{"formula": "isolated Pt(ads) on biaxially strained Ru(0001) (ε = −1.5%, compressive)", "xc": "r2SCAN+rVV10", "distance to the nearest Ru atom (at the easiest hop's saddle) [Å]": 2.48, "height above the clean surface's outermost atom (at the easiest hop's saddle) [Å]": 2.05, "Bader charge (at the easiest hop's saddle) [e]": -0.38, "magnitude of its Hirshfeld spin moment (at the easiest hop's saddle) [μB]": 0.00}